Calculated properties

At the DFT (PBE) level, a (100) slab of Si2 Ti1 Zr1 in Pmn21, No. 31 (3.7 Å film) shows a work function of 4.02 eV.
At the DFT (PBEsol) level, a (100)-oriented film of Mo1 Si4 W1 (about 8 Å thick ({001} on the underlying tetragonal axes), with Ge for the outermost Si) shows a work function of 4.49 eV.
At the DFT (PBEsol) level, a two-dimensional structure of Mo1 Re1 S8 W2 shows a work function of 4.06 eV.
According to DFT (r2SCAN), a (111)-oriented film of Au (about 9 Å thick) has a work function of 4.96 eV.
According to DFT (r2SCAN), a (100) slab of Ir2 Mo1 Si2 Zr1 in Pmn21, No. 31 (7.6 Å film) has a work function of 4.60 eV.
According to DFT (PBEsol), the (10-10) surface of NiAs-type VP in P63/mmc (5.3 Å film) has a work function of 4.92 eV.
According to DFT (PBEsol), a (001)-oriented film of Co1 Fe1 (about 8 Å thick ({110} on the underlying cubic axes), with Mn for the outermost Fe) has a work function of 4.82 eV.
At the MS2 level, a two-dimensional structure of Hf1 Se4 Sn1 shows a work function of 6.04 eV.
At the DFT (PBE) level, a (100) slab of rutile CrO2 (6.7 Å film) shows a work function of 6.14 eV.
According to DFT (PBEsol), the (010) surface of W3Mo2 in Fmmm (6.7 Å film) has a work function of 4.90 eV.
At the revPBE level, a (11-20) slab of NiAs-type CrSb (4.0 Å film) shows a work function of 4.97 eV.
At the DFT-LDA level, a (0001)-oriented film of Tl (about 14 Å thick, with In for the outermost Tl) shows a work function of 4.03 eV.
At the DFT (PBEsol) level, the (010) surface of TiMo in Cmmm (9.3 Å film) shows a work function of 4.20 eV.
At the DFT (PBE) level, a (001) slab of Hf1 N3 Zr2 in I4/mmm, No. 139 (13.6 Å film) shows a work function of 2.10 eV.
According to DFT-LDA, a (001) slab of orthorhombic MnP (11.7 Å film) has a work function of 5.03 eV.
At the DFT (PBE) level, a (100)-oriented film of Ge1 Ni2 Si1 (about 9 Å thick) shows a work function of 4.58 eV.
According to DFT (PBEsol), the (010) surface of ThWB4 in Cmmm (4.8 Å film) has a work function of 3.26 eV.
At the DFT (r2SCAN) level, a (11-20) slab of Al2 Co1 in P-3m1, No. 164 (6.9 Å film) (remark: doubtful) shows a work function of 4.17 eV.
According to DFT (PBEsol), a (100) slab of Ag2 Cu1 Sn1 in Pmn21, No. 31 (9.2 Å film) has a work function of 4.59 eV.
According to DFT (PBEsol), a (001) slab of Mo3 W2 in C2/m, No. 12 (8.1 Å film) has a work function of 4.17 eV.
According to DFT (PBEsol), a (010) slab of Al3 Cu1 Pt1 Ti1 in Amm2, No. 38 (5.5 Å film) has a work function of 4.22 eV.
According to DFT (PBE), a sheet of TaTe2 in P63/mmc (5 layers) has a work function of 5.02 eV.
According to optB88-vdW, a (10-10) slab of Ba2 Pt3 Sb3 Sr1 in R32, No. 155 (4.5 Å film) has a work function of 2.94 eV.
According to DFT-LDA, a (111) film of LiZn (about 14 Å thick) has a work function of 4.24 eV.
At the DFT (r2SCAN) level, the (110) surface of rock-salt SnSe in Fm-3m (10.5 Å film) shows a work function of 4.11 eV. Measurements on SnSe (Pnma) find a work function of 3.9 eV.
According to DFT (PBE), a (110) slab of Ge1 La1 Pt1 in I41md, No. 109 (4.6 Å film) has a work function of 3.04 eV.
At the DFT (PBE) level, a neutral selenium-site vacancy in a sheet of Sc2 Se1 Te2 (35-atom cell) (remark: doubtful) shows a work function of 4.64 eV.
At the DFT (PBEsol) level, a (100) slab of Al2 Nb1 Ni1 in I-4m2, No. 119 (7.6 Å film) shows a work function of 4.06 eV.
According to DFT-LDA, a two-dimensional structure of Mo1 S2 Te2 W1 in Cm, No. 8 (3 layers) (remark: doubtful) has a work function of 3.49 eV.
At the DFT-LDA level, a (100) slab of Fe1 Ge1 Mn2 in Ama2, No. 40 (4.2 Å film) shows a work function of 4.17 eV.
At the DFT (PBE) level, a (100) slab of tetragonal MoO2 (11.7 Å film) shows a work function of 4.67 eV. Experimentally, MoO2 (P21/c) has a work function of 5.9 eV (photoemission spectroscopy).
According to DFT (PBEsol), substitutional rhenium on the molybdenum site in a sheet of Mo1 Te2 (25% Re) has a work function of 4.13 eV.